First-principles data

An O atom (bonded to 2 In and 1 Ga; 2.68 Å from the defect) at an O vacancy holding one H (charge +1; as H on metal; the missing O was bonded to 3 In and 1 Ga; nearest metals Ga at 1.9 Å, In at 2.3 Å, In at 2.6 Å, In at 2.7 Å and Ga at 3.6 Å) in amorphous InGaO_x (In/Ga = 1/1) was studied in HSE06 on r2SCAN geometries (remark: such values missed their lab check; a learned potential made the glass), where its oxygen-17 quadrupolar coupling C_Q equals 5.53 MHz.
Within HSE06 on r2SCAN geometries, an O atom (bonded to 1 In and 4 Zn; 3.12 Å from the defect) at an O vacancy with one H 3.8 Å away (charge -1; as H on metal; the missing O was bonded to 1 In, 1 Ga and 2 Zn; the metals nearest to the vacant site are Zn at 1.6 Å, In at 1.6 Å, Zn at 2.1 Å, Zn at 2.4 Å and Ga at 2.9 Å) in amorphous In-Ga-Zn oxide (In:Ga:Zn = 1:1:4) (remark: such values missed their lab check; a learned potential made the glass; it may ionize in a larger cell; metals trap two of the electrons, and in HSE06 such forms are almost never as stable as charge +1) is found to have an oxygen-17 quadrupolar coupling C_Q of -2.52 MHz.
Within LAK on r2SCAN geometries, an O atom (bonded to 3 In and 1 Zn; 2.86 Å from the defect) at an O vacancy holding one H (charge -1; as H on metal; the missing O was bonded to 3 In and 1 Zn; nearest metals In at 1.9 Å, In at 2.1 Å, In at 2.6 Å, Zn at 2.7 Å and In at 2.9 Å) in amorphous InZnO_x (In/Zn = 2/1) (remark: such values missed their lab check; a learned potential made the glass; it may ionize in a larger cell; metals trap two of the electrons, and in HSE06 such forms are almost never as stable as charge +1) is found to have an oxygen-17 quadrupolar coupling C_Q of -1.15 MHz.
An O atom (bonded to 2 In and 2 Zn; 3.55 Å from the defect) at an O vacancy holding two H (charge 0; as two H on metals; the missing O was bonded to 1 In, 1 Ga and 2 Zn; nearest metals Ga at 1.6 Å, Zn at 1.9 Å, In at 2.5 Å, Zn at 2.7 Å and Zn at 3.4 Å) in amorphous In-Ga-Zn oxide (In:Ga:Zn = 4:2:3) was studied in LAK on r2SCAN geometries (remark: such values missed their lab check; a learned potential made the glass), where its oxygen-17 quadrupolar coupling C_Q equals -1.79 MHz.
An O atom (bonded to 3 Ga; 3.41 Å from the defect) at interstitial H (charge +1; as a hydroxyl; nearest metals Ga at 2.4 Å, In at 2.6 Å, Ga at 3.1 Å, Ga at 3.2 Å and In at 3.2 Å) in amorphous InGaO_x (In/Ga = 1/2) was studied in HSE06 on r2SCAN geometries (remark: such values missed their lab check; a learned potential made the glass; includes a lasting rearrangement of the glass), where its oxygen-17 quadrupolar coupling C_Q equals 5.23 MHz.
Within HSE06 on r2SCAN geometries, an O atom (bonded to 3 Ga; 3.82 Å from the defect) at interstitial H (charge -1; as H on metal; nearest metals Zn at 1.7 Å, In at 1.8 Å, In at 2.6 Å, In at 3.3 Å and Ga at 3.7 Å) in amorphous In-Ga-Zn oxide (In:Ga:Zn = 3:2:1) (remark: such values missed their lab check; a learned potential made the glass; usually not the lowest form at this charge) is found to have an oxygen-17 quadrupolar coupling C_Q of 5.94 MHz.
Within HSE06 on r2SCAN geometries, an O atom (bonded to 3 Ga; 1.65 Å from the defect) at interstitial H (charge -1; as a hydroxyl; nearest metals Ga at 2.2 Å, Ga at 2.2 Å, Zn at 2.4 Å, Ga at 2.9 Å and Ga at 3.1 Å) in amorphous GaZnO_x (Ga/Zn = 2/1) (remark: such values missed their lab check; a learned potential made the glass; metals trap two of the electrons) is found to have an oxygen-17 quadrupolar coupling C_Q of 4.54 MHz.
Within LAK on r2SCAN geometries, an O atom (bonded to 3 In and 1 Zn; 3.78 Å from the defect) at an O vacancy with one H 2.2 Å away (charge -1; as H on metal; the missing O was bonded to 1 In and 3 Zn; the metals nearest to the vacant site are Zn at 1.5 Å, In at 1.9 Å, Zn at 2.4 Å, Zn at 2.5 Å and Zn at 3.7 Å) in amorphous oxide with a metal composition of In:Ga:Zn = 2:1:2 (remark: such values missed their lab check; a learned potential made the glass; metals trap two of the electrons, and in HSE06 such forms are almost never as stable as charge +1) is found to have an oxygen-17 quadrupolar coupling C_Q of -2.83 MHz.
An O atom (of a hydroxyl; neighbours Ga at 1.92 Å (which has 4 O), Ga at 2.17 Å (5 O), In at 2.37 Å (6 O); H at 0.994 Å; 0.99 Å from the defect) at interstitial H (charge +1; as a hydroxyl; nearest metals Ga at 2.2 Å, Ga at 2.5 Å, In at 2.7 Å, In at 2.8 Å and Ga at 2.8 Å) in amorphous InGaO_x (In/Ga = 2/1) was studied in LAK on r2SCAN geometries (remark: such values missed their lab check; a learned potential made the glass), where its oxygen-17 quadrupolar coupling C_Q equals 4.54 MHz and its electric-field-gradient (EFG) asymmetry η equals 0.89.
An O atom (bonded to 3 Ga; 2.97 Å from the defect) at an O vacancy (charge 0; the missing O was bonded to 3 Ga; nearest metals Ga at 1.5 Å, Ga at 1.6 Å, Ga at 2.1 Å, Ga at 3.3 Å and Ga at 3.4 Å) in amorphous InGaO_x (In/Ga = 1/5) was studied in LAK on r2SCAN geometries (remark: such values missed their lab check; a learned potential made the glass), where its oxygen-17 quadrupolar coupling C_Q equals 5.19 MHz.
Within HSE06 on r2SCAN geometries, an O atom (bonded to 2 In and 2 Ga; to 1 In and 2 Ga without the defect; 3.41 Å from the defect) at an O vacancy holding one H (charge -1; as H on metal; the missing O was bonded to 1 In, 2 Ga and 1 Zn; nearest metals Zn at 2.1 Å, In at 2.2 Å, Ga at 2.2 Å, Ga at 2.8 Å and Zn at 3.1 Å) in amorphous oxide with a metal composition of In:Ga:Zn = 1:4:1 (remark: such values missed their lab check; a learned potential made the glass; it may ionize in a larger cell; metals trap two of the electrons, and in HSE06 such forms are almost never as stable as charge +1) is found to have an oxygen-17 quadrupolar coupling C_Q of 3.77 MHz.
Within LAK on r2SCAN geometries, an O atom (bonded to 3 In; 2.62 Å from the defect) at an O vacancy with one H 3.4 Å away (charge -1; as H on metal; the missing O was bonded to 2 In, 1 Ga and 1 Zn; the metals nearest to the vacant site are In at 1.5 Å, In at 1.8 Å, In at 2.6 Å, In at 2.8 Å and Ga at 3.4 Å) in amorphous In-Ga-Zn oxide (In:Ga:Zn = 2:3:1) (remark: such values missed their lab check; a learned potential made the glass; metals trap two of the electrons, and in HSE06 such forms are almost never as stable as charge +1) is found to have an oxygen-17 quadrupolar coupling C_Q of 5.17 MHz.
An O atom (bonded to 3 Ga; to 3 Ga and 1 Zn without the defect; 3.59 Å from the defect) at an O vacancy with two H 2.2 and 4.7 Å away (charge +2; as one H on metal and a hydroxyl; the missing O was bonded to 2 In, 1 Ga and 1 Zn; the metals nearest to the vacant site are Zn at 2.0 Å, Ga at 2.1 Å, In at 2.5 Å, In at 2.9 Å and Ga at 3.2 Å) in amorphous oxide with a metal composition of In:Ga:Zn = 1:2:1 was studied in LAK on r2SCAN geometries (remark: such values missed their lab check; a learned potential made the glass), where its oxygen-17 quadrupolar coupling C_Q equals 3.59 MHz.
An O atom (bonded to 2 In and 1 Zn; to 2 In and 2 Zn without the defect; 2.66 Å from the defect) at an O vacancy (charge +2; the missing O was bonded to 1 In and 4 Zn; nearest metals Zn at 2.0 Å, Zn at 2.1 Å, Zn at 2.3 Å, In at 2.4 Å and Zn at 3.0 Å) in amorphous InZnO_x (In/Zn = 1/3) was studied in r²SCAN (remark: such values missed their lab check; a learned potential made the glass; includes a lasting rearrangement of the glass), where its oxygen-17 quadrupolar coupling C_Q equals -3.62 MHz and its electric-field-gradient (EFG) asymmetry η equals 0.81.
Within HSE06 on r2SCAN geometries, an O atom (of a hydroxyl; neighbours Ga at 1.90 Å (which has 4 O), Zn at 2.04 Å (4 O), Zn at 2.26 Å (5 O); H at 1.011 Å; 1.01 Å from the defect) at interstitial H (charge +1; as a hydroxyl; nearest metals Zn at 2.3 Å, Zn at 2.5 Å, Ga at 2.6 Å, Zn at 2.8 Å and Zn at 2.9 Å) in amorphous GaZnO_x (Ga/Zn = 1/2) (remark: such values missed their lab check; a learned potential made the glass) is found to have an oxygen-17 quadrupolar coupling C_Q of -4.25 MHz and an electric-field-gradient (EFG) asymmetry η of 0.40.
Within r²SCAN, an O atom (bonded to 1 In and 3 Zn; 2.78 Å from the defect) at interstitial H (charge -1; as a hydroxyl; nearest metals Zn at 2.5 Å, Zn at 2.5 Å, Zn at 2.6 Å, Zn at 2.7 Å and In at 2.9 Å) in amorphous InZnO_x (In/Zn = 1/5) (remark: such values missed their lab check; a learned potential made the glass; it may ionize in a larger cell; metals trap two of the electrons, and in HSE06 such forms are almost never as stable as charge +1; includes a lasting rearrangement of the glass) is found to have an oxygen-17 quadrupolar coupling C_Q of 1.70 MHz and an electric-field-gradient (EFG) asymmetry η of 0.24.
Within r²SCAN, an O atom (bonded to 2 Ga and 1 Zn; 3.40 Å from the defect) at an O vacancy holding two H (charge +2; as one H on metal and a hydroxyl; the missing O was bonded to 3 Ga; nearest metals Ga at 1.9 Å, Ga at 2.0 Å, Ga at 2.1 Å, Zn at 3.0 Å and Ga at 3.1 Å) in amorphous Ga-Zn oxide (Ga:Zn = 5:1) (remark: such values missed their lab check; a learned potential made the glass; the sign means little, as η is near 1) is found to have an oxygen-17 quadrupolar coupling C_Q of 4.01 MHz and an electric-field-gradient (EFG) asymmetry η of 0.92.
An O atom (bonded to 3 In and 1 Zn; 3.64 Å from the defect) at interstitial H (charge -1; as H on metal; nearest metals In at 1.8 Å, In at 2.2 Å, In at 2.8 Å, Ga at 3.6 Å and In at 3.6 Å) in amorphous oxide with a metal composition of In:Ga:Zn = 3:1:1 was studied in HSE06 on r2SCAN geometries (remark: such values missed their lab check; a learned potential made the glass; the structure isn't a minimum in HSE06; usually not the lowest form at this charge; includes a lasting rearrangement of the glass), where its oxygen-17 quadrupolar coupling C_Q equals 4.04 MHz.
Within LAK on r2SCAN geometries, an O atom (bonded to 2 In and 2 Zn; 2.79 Å from the defect) at an O vacancy with two H 4.3 Å away (charge 0; as two H on metals; the missing O was bonded to 4 In; the metals nearest to the vacant site are In at 2.2 Å, In at 2.7 Å, In at 2.7 Å, In at 2.9 Å and Zn at 3.0 Å) in amorphous In-Zn oxide (In:Zn = 1:2) (remark: such values missed their lab check; a learned potential made the glass; includes a lasting rearrangement of the glass) is found to have an oxygen-17 quadrupolar coupling C_Q of -1.61 MHz.
Within LAK on r2SCAN geometries, an O atom (bonded to 2 In and 1 Ga; 3.04 Å from the defect) at an O vacancy (charge +2; the missing O was bonded to 3 In and 1 Ga; nearest metals In at 2.2 Å, In at 2.3 Å, In at 2.5 Å, Ga at 2.6 Å and Ga at 3.1 Å) in amorphous oxide with a metal composition of In:Ga:Zn = 2:1:3 (remark: such values missed their lab check; a learned potential made the glass) is found to have an oxygen-17 quadrupolar coupling C_Q of 4.74 MHz.
Within LAK on r2SCAN geometries, an O atom (bonded to 2 Ga; 2.78 Å from the defect) at interstitial H (charge -1; as H on metal; nearest metals Ga at 1.6 Å, Ga at 2.0 Å, Ga at 3.1 Å, Ga at 3.6 Å and Ga at 3.6 Å) in amorphous Ga2O3 (remark: such values missed their lab check; a learned potential made the glass; usually not the lowest form at this charge; the sign means little, as η is near 1) is found to have an oxygen-17 quadrupolar coupling C_Q of -4.42 MHz.
Within r²SCAN, an O atom (bonded to 1 Ga and 3 Zn; 3.89 Å from the defect) at an O vacancy (charge +2; the missing O was bonded to 2 Ga and 1 Zn; nearest metals Ga at 2.0 Å, Ga at 2.1 Å, Zn at 2.5 Å, Ga at 3.3 Å and Ga at 3.4 Å) in amorphous Ga-Zn oxide (Ga:Zn = 1:1) (remark: such values missed their lab check; a learned potential made the glass; the sign means little, as η is near 1) is found to have an oxygen-17 quadrupolar coupling C_Q of -2.80 MHz and an electric-field-gradient (EFG) asymmetry η of 1.
Within r²SCAN, an O atom (bonded to 1 In and 2 Ga; 2.85 Å from the defect) at an O vacancy with one H 2.2 Å away (charge -1; as H on metal; the missing O was bonded to 3 Ga; the metals nearest to the vacant site are Ga at 1.6 Å, Ga at 1.6 Å, Ga at 2.5 Å, Ga at 3.2 Å and Ga at 3.3 Å) in amorphous oxide with a metal composition of In:Ga:Zn = 1:3:2 (remark: such values missed their lab check; a learned potential made the glass; metals trap two of the electrons, and in HSE06 such forms are almost never as stable as charge +1) is found to have an oxygen-17 quadrupolar coupling C_Q of 5.14 MHz and an electric-field-gradient (EFG) asymmetry η of 0.10.
Within r2SCAN with semicore states, an O atom (bonded to 5 In at 2.19 to 2.46 Å) in amorphous In-Ga-Zn oxide (In:Ga:Zn = 4:1:1) (defect-free, quenched sample 6) (remark: such values missed their lab check; a learned potential made the glass) is found to have an oxygen-17 quadrupolar coupling C_Q of 1.23 MHz.
An O atom (bonded to 1 Ga and 2 Zn; 2.79 Å from the defect) at an O vacancy (charge +2; the missing O was bonded to 1 Ga and 3 Zn; nearest metals Zn at 2.3 Å, Zn at 2.4 Å, Zn at 2.5 Å, Ga at 3.1 Å and Zn at 3.4 Å) in amorphous GaZnO_x (Ga/Zn = 1/5) was studied in r²SCAN (remark: such values missed their lab check; a learned potential made the glass; includes a lasting rearrangement of the glass), where its oxygen-17 quadrupolar coupling C_Q equals 5.85 MHz and its electric-field-gradient (EFG) asymmetry η equals 0.38.
Within r²SCAN, an O atom (bonded to 2 In and 2 Zn; 3.21 Å from the defect) at an O vacancy holding one H (charge -1; as H on metal; the missing O was bonded to 2 In and 1 Zn; nearest metals In at 1.5 Å, In at 1.8 Å, Zn at 2.1 Å, Ga at 3.3 Å and Zn at 3.5 Å) in a-InGaZnO4 (low density, 5.24 g/cc) (remark: such values missed their lab check; a learned potential made the glass; it may ionize in a larger cell; metals trap two of the electrons, and in HSE06 such forms are almost never as stable as charge +1) is found to have an oxygen-17 quadrupolar coupling C_Q of -3.84 MHz and an electric-field-gradient (EFG) asymmetry η of 0.35.
Within LAK on r2SCAN geometries, an O atom (bonded to 2 In and 1 Ga; to 3 In and 1 Ga without the defect; 3.10 Å from the defect) at interstitial H (charge -1; as H on metal; nearest metals In at 1.8 Å, In at 2.8 Å, Zn at 2.9 Å, Ga at 3.2 Å and In at 3.2 Å) in amorphous oxide with a metal composition of In:Ga:Zn = 10:1:1 (remark: such values missed their lab check; a learned potential made the glass; usually not the lowest form at this charge; includes a lasting rearrangement of the glass) is found to have an oxygen-17 quadrupolar coupling C_Q of 3.59 MHz.
Within LAK on r2SCAN geometries, an O atom (bonded to 2 In and 2 Zn; 2.52 Å from the defect) at an O vacancy holding two H (charge 0; as two H on metals; the missing O was bonded to 1 Ga and 3 Zn; nearest metals Ga at 1.6 Å, Zn at 2.1 Å, Zn at 2.2 Å, Zn at 2.7 Å and Zn at 3.4 Å) in amorphous oxide with a metal composition of In:Ga:Zn = 1:3:6 (remark: such values missed their lab check; a learned potential made the glass) is found to have an oxygen-17 quadrupolar coupling C_Q of -1.72 MHz.
Within r²SCAN, an O atom (bonded to 2 In and 2 Zn; 3.86 Å from the defect) at an O vacancy holding two H (charge 0; as two H on metals; the missing O was bonded to 3 In and 1 Zn; nearest metals Zn at 1.9 Å, In at 2.1 Å, In at 2.2 Å, In at 2.8 Å and In at 3.0 Å) in amorphous InZnO_x (In/Zn = 1/1) (remark: such values missed their lab check; a learned potential made the glass) is found to have an oxygen-17 quadrupolar coupling C_Q of 4.75 MHz and an electric-field-gradient (EFG) asymmetry η of 0.35.
An O atom (bonded to 3 In and 1 Zn; 2.92 Å from the defect) at an O vacancy holding one H (charge -1; as H on metal; the missing O was bonded to 1 In and 2 Ga; nearest metals Ga at 1.9 Å, Ga at 2.0 Å, In at 2.3 Å, In at 3.0 Å and Zn at 3.5 Å) in amorphous In-Ga-Zn oxide (In:Ga:Zn = 2:1:1) was studied in HSE06 on r2SCAN geometries (remark: such values missed their lab check; a learned potential made the glass; it may ionize in a larger cell; metals trap two of the electrons, and in HSE06 such forms are almost never as stable as charge +1), where its oxygen-17 quadrupolar coupling C_Q equals 1.33 MHz.
Within LAK on r2SCAN geometries, an O atom (bonded to 4 In at 2.09 to 2.23 Å) in amorphous In2O3 (melt-quench model no. 7, without defects) (remark: such values missed their lab check; a learned potential made the glass) is found to have an oxygen-17 quadrupolar coupling C_Q of -2.34 MHz.
Within r²SCAN, an O atom (bonded to 3 In; to 4 In without the defect; 3.26 Å from the defect) at interstitial H (charge +1; as a hydroxyl; nearest metals In at 2.5 Å, Ga at 2.5 Å, Zn at 2.9 Å, In at 2.9 Å and In at 3.1 Å) in amorphous In-Ga-Zn oxide (In:Ga:Zn = 5:1:3) (remark: such values missed their lab check; a learned potential made the glass; includes a lasting rearrangement of the glass) is found to have an oxygen-17 quadrupolar coupling C_Q of 4.34 MHz and an electric-field-gradient (EFG) asymmetry η of 0.27.